Formula  Space group  System  Theory  Remark  Formation energy [eV]
Zr5Ti3N4  Pmm2  neutral N vacancy (site 3 of 4), 36-atom cell, from the pure elements  r2SCAN  -  4.47
Ta₂WMoP₄  P6̄m2, No. 187  Hᵢ[0] center, 32-atom host supercell, chemical potentials taken from the elemental phases  HSE06  doubtful: it includes the strain energy of another functional's geometry  0.21
InGaAl3P5  Cm  neutral P vacancy (site 3 of 5), 30-atom cell, from the pure elements  r2SCAN  -  4.77
Mo₃S₃I  R3̄, No. 148  Sᵢ[0] center, 28-atom host supercell, chemical potentials taken from the elemental phases  r2SCAN-L  doubtful: it includes the strain energy of another functional's geometry  1.98
Pb₄SnSe₄Te  Cm, No. 8  v_Pb[0] center (site 2 of 4), 30-atom host supercell, chemical potentials taken from the elemental phases  optB86b-vdW  doubtful: it includes the strain energy of another functional's geometry  2.14
HfNb₂AlC₂  P6₃/mmc, No. 194  Oᵢ[0] center, 48-atom host supercell, chemical potentials taken from the elemental phases  N12  doubtful: it includes the strain energy of another functional's geometry  -2.15
Sr3Bi2Se6  R-3m  neutral Se vacancy (next to 6 Sr), 33-atom cell, from the pure elements  rVV10  -  4.55
ZrZnInAl  Pmmm  neutral In-on-Al antisite, 32-atom cell, from the pure elements  PET-OMat-S (machine-learned potential)  -  0.40
Ti₂V₈GeSi₅  P1, No. 1  Ti_V[0] center (site 4 of 4), 32-atom host supercell, chemical potentials taken from the elemental phases  HSE06  doubtful: it includes the strain energy of another functional's geometry  -0.31
Ba2MnS3  Pnma  neutral H interstitial, 48-atom cell, from the pure elements  r2SCAN  not the ground state  1.73
Sr₂CuZn₂Sb₃  P6₃/mmc, No. 194  Cu_Zn[0] center, 48-atom host supercell, chemical potentials taken from the elemental phases  r2SCAN+rVV10  doubtful  0.51
Y₃ZrIr₈  Cm, No. 8  v_Y[0] center (next to 12 Ir, 1 Y and 3 Zr), 36-atom host supercell, chemical potentials taken from the elemental phases  MS-PBEl  doubtful: it includes the strain energy of another functional's geometry  3.67
lanthanum platinum bismuthide (LaPtBi)  P6₃mc, No. 186  v_La[0] center, 54-atom host supercell, chemical potentials taken from the elemental phases  r2SCAN+SOC  doubtful: it includes the strain energy of another functional's geometry  3.69
In₄SnO₈  C2/m, No. 12  v_O[0] center (next to 4 In), 26-atom host supercell, chemical potentials taken from the elemental phases  r2SCAN  -  3.93
Hf₃Pd₄Ge₂Si₂  C2/m, No. 12  Oᵢ[0] center, 33-atom host supercell, chemical potentials taken from the elemental phases  OFR2  doubtful: it includes the strain energy of another functional's geometry  -2.44
HfZrS₂Se₂  P2/m, No. 10  Hfᵢ[0] center, 24-atom host supercell, chemical potentials taken from the elemental phases  r2SCAN+D3(BJ)  doubtful  -1.52
Zr₂O  P312, No. 149  v_O[0] center (site 3 of 5), Zr-rich environment, 36 atoms per supercell  vdW-DF3-opt1  doubtful: it includes the strain energy of another functional's geometry  -0.65
MgZn₂S₃  Cmc2₁, No. 36  v_Zn[0] center, 48-atom host supercell, chemical potentials taken from the elemental phases  r2SCAN  -  4.96
ZrRh₈Sb₂  Immm, No. 71  v_Sb[0] center, 33-atom host supercell, chemical potentials taken from the elemental phases  PET-OMat-S (machine-learned potential)  -  3.45
Ca2Rh3NiGa4  P-4m2  neutral Ga vacancy (site 2 of 3), 30-atom cell, from the pure elements  r2SCAN  -  2.11
Hf₄Nb₂Al₃C₃  C2/c, No. 15  Alᵢ[0] center, 24-atom host supercell, chemical potentials taken from the elemental phases  optB88-vdW  doubtful: it includes the strain energy of another functional's geometry  1.11
Hf₃ZrS₂Se₆  Cm, No. 8  v_S[0] center (next to 2 Hf and 1 Zr), 36-atom host supercell, chemical potentials taken from the elemental phases  r2SCAN+rVV10  doubtful: it includes the strain energy of another functional's geometry  4.10
InGa₅As₅Sb  Pm, No. 6  v_Ga[0] center (site 5 of 5), 24-atom host supercell, chemical potentials taken from the elemental phases  PBEsol  doubtful  2.12
MgCdO₂  I4̄2d, No. 122  v_Mg[0] center, 32-atom host supercell, chemical potentials taken from the elemental phases  SevenNet-l3i5 (machine-learned potential)  -  7.87
ScHf₂ZrN₄  P2/m, No. 10  v_Sc[0] center, 32-atom host supercell, chemical potentials taken from the elemental phases  HSE06  doubtful: it includes the strain energy of another functional's geometry  3.20
Mg₂LaPt₂  P4/mmm, No. 123  Pt_La[0] center, 30-atom host supercell, chemical potentials taken from the elemental phases  PET-OMat-S (machine-learned potential)  -  2.21
MgScAu2Si2  P-6m2  neutral Si vacancy, 24-atom cell, from the pure elements  PBEsol  -  2.00
SrRh₂Zn₂  I4/mmm, No. 139  Zn_Rh[0] center (4-fold site), 30-atom host supercell, chemical potentials taken from the elemental phases  PBEsol  -  -0.40
Ba2Mg17  R-3m  neutral Mg vacancy (12-fold site), 38-atom cell, Ba-rich  r2SCAN+SOC  doubtful: it includes the strain energy of another functional's geometry  1.02
CaLa₂Cu₂Al₇  C2/m, No. 12  Ca_La[0] center, 36-atom host supercell, chemical potentials taken from the elemental phases  HSE06  doubtful: it includes the strain energy of another functional's geometry  0.70
Mg₃RhAg  Cmcm, No. 63  v_Rh[0] center, 30-atom host supercell, chemical potentials taken from the elemental phases  r2SCAN  -  1.33
WMoS₂Se₂  P6̄m2, No. 187  Oᵢ[0] center, 36-atom host supercell, chemical potentials taken from the elemental phases  r2SCAN+D3(BJ)-ATM  doubtful: the cells may differ in a second way, such as a distortion that only some of them made, so their differences needn't come from the stated change  -0.12